* InN (P63mc) at a doping level of 2.0×10²¹ cm⁻³ (6.25% substitution of In by C), neutral dopants in periodic images, cell of undoped host at r2SCAN, Cs, no SOC: DFT (r2SCAN) (remark: the same calculation in HSE06 missed its lab check; the host is distorted throughout the cell) rise of the absorption edge (undoped host with as many electrons in rigid bands) 2.332 eV, optical effective mass (undoped host with as many electrons in rigid bands) 0.576 m_e, unscreened plasma energy (undoped host with as many electrons in rigid bands) 2.19 eV